Simulation summary

Formula; Functional; Remark; Amorphous limit of thermal conductivity (Cahill–Pohl) at 300 K [W m-1 K-1]; Cahill-Pohl lower limit to the thermal conductivity at high T [W m-1 K-1]; Longitudinal speed of sound [km s⁻¹]; Transverse sound velocity [km s⁻¹]
Sn20.6Zn19O60.3 glass; r²SCAN+rVV10; a learned potential made the glass; 0.96; 1.1; 5.24; 2.65